Calculated properties

1. Ru–H bond in gas-phase RuH: PBE0-D3(BJ)//ωB97X-D3(BJ) (remark: not checked against measurements; an atom's spin-orbit lowering may be too small) bond dissociation energy at 0 K 2.56 eV
2. Ga–H bond in gas-phase GaH: r2SCAN-D4//ωB97X-D3(BJ) (remark: not checked against measurements) bond dissociation energy at 0 K 2.74 eV
3. the gas-phase dissociation RuI2(CO) → RuI(CO) + I: r2SCAN-D4//ωB97X-D3(BJ) (remark: not checked against measurements; a ground state's spin is unsure) bond dissociation energy at 0 K 2.71 eV
4. the gas-phase dissociation InMe2(SiCl3) → InMe(SiCl3) + CH3: ωB97M-V//ωB97X-D3(BJ) (remark: not checked against measurements) bond dissociation energy at 0 K 2.71 eV
5. gas-phase dissociation IrCp(CO)(py) → Ir(CO)(py) + Cp, py: pyridine: ωB97M-V//ωB97X-D3(BJ) (remark: not checked against measurements) bond dissociation energy at 0 K 3.07 eV
6. removal of OH from gaseous TiO(OH) to leave TiO: PBE0-D3(BJ)//ωB97X-D3(BJ) (remark: not checked against measurements) bond dissociation energy at 0 K 4.45 eV
7. removal of OH from gaseous SiF$_{3}$(OH) to leave SiF$_{3}$: CCSD(T)//ωB97X-D3(BJ) (remark: not checked against measurements) bond dissociation energy at 0 K 6.00 eV
8. gas-phase dissociation GaCl3(NHMe2) → GaCl2(NHMe2) + Cl: PBE0-D3(BJ)//ωB97X-D3(BJ) (remark: not checked against measurements) bond dissociation energy at 0 K 4.47 eV